Simulation summary

1. transition state of the gas-phase ligand exchange Ti(N(CH3)2)2Cl2 + Al(CH3)3 → Ti(N(CH3)2)2(CH3)Cl + Al(CH3)2Cl, reaction step 1 of 2 on the singlet potential energy surface: ωB97X-D3(BJ) magnitude of the imaginary frequency 67 cm-1, total Hirshfeld charge on the first reactant's atoms 0.11 e